First-principles data

| Crystal | Method | Minimum interfacial distance [angstrom] | Dipole-induced potential shift at the interface [eV] |
|---|---|---|---|
| F-43m CdSe(100) on Fd-3m ZnCr2O4(100), fit 2 | r2SCAN+rVV10 | 2.31 | 0.373 |